Simulation summary

- ruthenium monoaluminide (RuAl) (Pm3̄m), pair of N atoms occupying interstitial sites, CsCl-type host, 108-site supercell, N–N distance 3.65 Å, 1 host neighbour shared, environment of each N 2 Al + 4 Ru: RPBE on rescaled r2SCAN geometries (remark: not checked against measurements) pair binding energy (positive when binding is favorable) -0.086 eV
- one Sr atom on free-standing monolayer 1H-MoTe2 with O in place of one Te of the upper face: rev-vdW-DF2 on r2SCAN+rVV10 geometries (remark: the same calculation in r2SCAN+rVV10 missed its lab check) E_sheet + E_free atom − E_sheet+atom at the most stable site 2.39 eV, saddle-point energy for permeation relative to the free atom 1.14 eV, energy at the most stable site relative to an adatom on the pristine sheet -1.46 eV, ΔE_TS for passing through the sheet (ref. adatom on pristine sheet) 2.07 eV
- nickel monoaluminide (NiAl) (Pm3̄m), Cl_Ni–O_Ni pair (with O off-center), CsCl-type structure, 108-site supercell, pair separation 5.27 Å, lattice-site separation 4.96 Å, no shared host neighbors, O coordinated by 4 Al and 1 Ni: RPBE on rescaled r2SCAN geometries (remark: not checked against measurements; may include binding to the vacancy beside O; the interaction reaches far, so further shells and periodic images may matter) pair binding energy (positive when binding is favorable) 0.124 eV
- NiSi (Pnma), As-N pair (As on Si's site and N off-centre on a vacant Ni site), MnP type structure, 96-site supercell: RPBE on rescaled r2SCAN geometries (remark: not checked against measurements; may include binding to the vacancy beside N; the interaction reaches far, so further shells and periodic images may matter) binding energy (most stable structure identified, positive for attraction and negative for repulsion) 0.248 eV